First-principles data

Within hybrid DFT (HSE06), a (100)-oriented SrIn<sub>5</sub> surface (space group Cmmm) (7.0 Å film) is found to have a theoretical band gap of 0.00 eV.
Within HSE06+D3(BJ), an atomically thin sheet of GdSI (space group Pmmn) (1 layer) is found to have a theoretical band gap of 3.50 eV.
MoIr<sub>3</sub>Al<sub>2</sub> (space group P4/mmm) was studied in r²SCAN+SOC, where its theoretical band gap equals 0.00 eV.
Within HISS+SOC, the (11-20) face of barium hexafluoronickelate(IV) (space group R-3m) (11.0 Å film) is found to have a theoretical band gap of 4.73 eV.
a (101)-oriented Ti<sub>2</sub>Pd<sub>3</sub>Ag surface (space group P4/mmm) (11.0 Å film) was studied in DFT (PBEsol), where its theoretical band gap equals 0.00 eV.
Cs2TaCl6 (space group P-3m1) was studied in DFT (LDA), where its theoretical band gap equals 0.00 eV.
Within DFT (r2SCAN), a (001)-oriented AgPbAsS<sub>3</sub> surface (space group P2<sub>1</sub>/c) (3.6 Å film) is found to have a theoretical band gap of 1.73 eV.
Sc<sub>2</sub>PtPd (space group Fm-3m) was studied in DFT (r2SCAN), where its theoretical band gap equals 0.00 eV.
Within hybrid DFT (HSE06), PtSiS3 (space group C2/m) is found to have a theoretical band gap of 2.70 eV.
a (010)-oriented TaW<sub>2</sub>Mo<sub>4</sub> surface (space group Cm) (6.3 Å film) was studied in HSE12s, where its theoretical band gap equals 0.00 eV.
a (100)-oriented PrCuSb<sub>2</sub> surface (space group P4/nmm) (4.3 Å film) was studied in DFT (r2SCAN), where its theoretical band gap equals 0.00 eV.
Al<sub>2</sub>GaB<sub>3</sub>N<sub>6</sub> (space group P31m) was studied in DFT (LDA), where its theoretical band gap equals 4.00 eV.